First-principles data

Calculations on RbFe3O6 (P6_3/m) with r2SCAN+U yield a density of 3.83 g/cm³ and an energy above competing phases of 98 meV/atom.
With DFT-PBE, we obtain for Zr2Fe3Si (P6_3/mmc) a density of 7.26 g/cm³, an energy above competing phases of -14 meV/atom, a cohesive energy of 5.83 eV/atom and a states at Fermi level of 0.51 per eV per atom.
Calculations on scheelite ErCrO4 with r2SCAN+U yield a density of 6.88 g/cm³ and an energy above competing phases of 9 meV/atom.
Calculations on Li3NiCo2O6 (C2/m) with r2SCAN+U yield a density of 5.02 g/cm³ and an energy above competing phases of 7 meV/atom.
With DFT-PBE, we obtain for Y8Th3Co6Cd2 (Cm) a density of 7.23 g/cm³, an energy above competing phases of 94 meV/atom, a cohesive energy of 4.60 eV/atom and a states at Fermi level of 0.95 per eV per atom.
With optB86b-vdW, we obtain for YTi3Ge (P4/nmm) a density of 5.28 g/cm³.
With DFT (r2SCAN), we obtain for BaZn2Ge2 (I4/mmm) a density of 6.35 g/cm³, an energy above competing phases of -32 meV/atom, a cohesive energy of 2.99 eV/atom and a states at Fermi level of 0.16 per eV per atom.
Calculations on ErAl3O6 (C2/c) with DFT-PBE yield a density of 5.27 g/cm³ and an energy above competing phases of 36 meV/atom.
Calculations on RbScMo2O8 (P-3m1) with DFT (r2SCAN) yield a density of 3.38 g/cm³, an energy above competing phases of -18 meV/atom and a cohesive energy of 5.81 eV/atom.
Calculations on SrNb2V2O11 (Cm) with DFT (r2SCAN) yield a density of 3.86 g/cm³, an energy above competing phases of -2 meV/atom and a cohesive energy of 6.32 eV/atom.
With DFT (r2SCAN), we obtain for LaMn4As12 (Im-3) (spin-unpolarized) a density of 7.05 g/cm³, a cohesive energy of 3.22 eV/atom and a states at Fermi level of 1.349 per eV per atom.
With DFT (r2SCAN), we obtain for RbZr2HTe2 (P4/mmm) a density of 5.41 g/cm³, an energy above competing phases of 28 meV/atom, a cohesive energy of 4.13 eV/atom and a states at Fermi level of 0.37 per eV per atom.
Calculations on UCN (C2/m) with DFT (r2SCAN) yield a density of 10.94 g/cm³, an energy above competing phases of 81 meV/atom, a cohesive energy of 6.89 eV/atom and a states at Fermi level of 0.49 per eV per atom.
With DFT (r2SCAN), we obtain for GdRuAl4 (Cmcm) a density of 5.57 g/cm³, an energy above competing phases of 145 meV/atom, a cohesive energy of 4.64 eV/atom and a states at Fermi level of 0.42 per eV per atom.
Calculations on lead lutetium tantalate (Pb2LuTaO6) (R3) with DFT (r2SCAN) yield a density of 10.03 g/cm³, an energy above competing phases of 19 meV/atom and a cohesive energy of 6.09 eV/atom.
With r2SCAN+rVV10, we obtain for Cs2Ca2BrCl5 (I4/mmm) a density of 3.16 g/cm³, an energy above competing phases of 3 meV/atom and a cohesive energy of 4.00 eV/atom.
With DFT (r2SCAN), we obtain for ThP2 (Pnma) a density of 7.39 g/cm³, an energy above competing phases of 29 meV/atom, a cohesive energy of 5.48 eV/atom and a states at Fermi level of 0.11 per eV per atom.
Calculations on MgNiFe4O8 (C2/m) with r2SCAN+U yield a density of 4.93 g/cm³ and an energy above competing phases of -1 meV/atom.
With DFT (r2SCAN), we obtain for Co2Pt8Be (P4/mmm) a density of 17.82 g/cm³ and a cohesive energy of 5.52 eV/atom.
Calculations on Li2MgPd3In2 (Immm) (spin-unpolarized) with r2SCAN+rVV10 yield a density of 7.51 g/cm³, a cohesive energy of 3.53 eV/atom and a states at Fermi level of 0.344 per eV per atom.
With r2SCAN+rVV10, we obtain for AgSbI6 (P-31c) a density of 5.61 g/cm³, an energy above competing phases of 108 meV/atom, a cohesive energy of 1.98 eV/atom and a states at Fermi level of 0.59 per eV per atom.
Calculations on lithium hexafluorostannate (Li2SnF6) (Immm) with DFT-PBE yield a density of 2.71 g/cm³, an energy above competing phases of -116 meV/atom and a cohesive energy of 4.22 eV/atom.
Calculations on BaZnPb (P6_3/mmc) with DFT (r2SCAN) yield a density of 6.87 g/cm³, an energy above competing phases of 18 meV/atom, a cohesive energy of 2.66 eV/atom and a states at Fermi level of 0.14 per eV per atom.
Calculations on alpha-NaVO2 with r2SCAN+U yield a density of 4.21 g/cm³.